Simulation summary

r2SCAN molecular dynamics run on surface of amorphous HfO2, initially bare, where 10.0 O per nm² are each replaced by 2 F, recoil ejection of HfF from the surface, collective outward surface-normal recoil of 21.07 eV on HfF with its co-shared ligands, 5 Hf-O, 2 Hf-F and 1 F-Hf substrate bonds, Hf 3.97 Å below the highest atom, 1.19 nm² cell, 0 K, one trajectory, ejecta = kicked atoms and ligands that came along, less those that separated (remark: may be off, as the trajectory didn't conserve energy well; a learned potential made the glass) finished: kinetic energy of the departing fragment along the normal (at 13.11 fs) = 18.43 eV, kinetic energy of the departing fragment along the normal (at 23.89 fs) = 15.09 eV, kinetic energy of the departing fragment along the normal (at 38.15 fs) = 11.96 eV, kinetic energy of the departing fragment along the normal (at 53.73 fs) = 9.69 eV, kinetic energy of the departing fragment along the normal (at 71.16 fs) = 8.01 eV, kinetic energy of the departing fragment along the normal (at 87.93 fs) = 7.06 eV